Calculated properties

LaPtZn₂ intermetallic [Cmcm] by the RPA on formation and cohesion (on PBEsol's orbitals) → RPA formation energy -0.69 eV atom⁻¹
silver strontium tantalum oxide (Ag₃SrTa₃O₁₀) [Fmm2] by DFT-r2SCAN → V/N 13.8 Å³/atom
potassium lead phosphide (KPbP) [P6₃mc] by r2SCAN+rVV10 → magnetic moment 0.00 Bohr magnetons per atom
Mn6CoGe6 [P6/mmm] by DFT-r2SCAN → magnetic moment 1.25 Bohr magnetons per atom
BaNiRuSb2 [P4/nmm] by DFT-r2SCAN → formation energy from the elements -0.55 eV atom⁻¹
vanadium fluoride (V₅F₁₂) [C2/m] by r2SCAN+U → crystallographic density D_x 3.72 g/cm^3, energy above the convex hull of competing phases 22 meV atom⁻¹
LiIrO3 [Fddd] by DFT-r2SCAN → crystallographic density D_x 7.39 g/cm^3, energy of cohesion 4.63 eV atom⁻¹, DOS(E_F) 0.09 per eV per atom
barium manganese ruthenium arsenide (Ba₂Mn₃RuAs₄) [C2/m] by DFT-r2SCAN → magnetic moment 0.00 Bohr magnetons per atom
uranium tungsten carbide (U₂WC₃) [P6₃/mmc] by DFT-r2SCAN → V/N 12.9 Å³/atom
Sc₂Co intermetallic [I4/mcm] by DFT-r2SCAN → magnetic moment 0.00 Bohr magnetons per atom
Br2 Cu3 O4 Sr2 [I4/mmm] by DFT-PBE → crystallographic density D_x 4.65 g/cm^3, energy above the convex hull of competing phases 9 meV atom⁻¹, energy of cohesion 4.07 eV atom⁻¹, DOS(E_F) 0.27 per eV per atom
sodium zinc antimonide [P4/nmm] by DFT-PBE → crystallographic density D_x 4.66 g/cm^3, energy above the convex hull of competing phases 7 meV atom⁻¹, energy of cohesion 1.94 eV atom⁻¹, DOS(E_F) 0.133 per eV per atom